Calculated properties

| Crystal | System | Method | Remark | Central-anion displacement above the metal mid-height at s = 0.29 Å [angstrom] | Central-anion displacement above the metal mid-height at s = 0.57 Å [angstrom] | Central-anion displacement above the metal mid-height at s = 0.87 Å [angstrom] | Central-anion displacement above the metal mid-height at s = 1.12 Å [angstrom] | Central-anion displacement above the metal mid-height at s = 1.46 Å [angstrom] | Central-anion displacement above the metal mid-height at s = 1.76 Å [angstrom] |
|---|---|---|---|---|---|---|---|---|---|
| α-In2Se3-type monolayer of In2Se2Te (Se-In-Te-In-Se from the bottom) | uniform ferroelectric switching at fixed lattice constants, starting fourfold metal down, sixfold metal up, s = path length over every atom | r2SCAN+rVV10 | not checked against measurements | 0.41 | 0.39 | 0.35 | 0.32 | 0.25 | 0.19 |